Compound; Case; Theory; Remark; Harmonic ν(O-H) [cm⁻¹]; Oxygen–hydrogen bond length [Å]; QB(H) [e]
H at an interstitial site in amorphous InGaZnO₄ formed by cooling at 3 K/ps; charge -1, as a hydroxyl whose O is bonded to Zn at 1.93 Å, Zn at 2.04 Å, In at 2.23 Å, with the next O 1.6 Å from H; r²SCAN; "a learned potential made the glass; this method's wavenumbers just missed their lab check"; 2993; 0.999; 0.63